crystal	symmetry	theory	remark	energy of mixing from CoAg3Al4 and CoAg3Ti4 in the C222 structure [meV/atom]
CoAg3Ti2Al2	C222	DFT-r2SCAN	doubtful: the cell and its end members may not have kept one structure	-80.38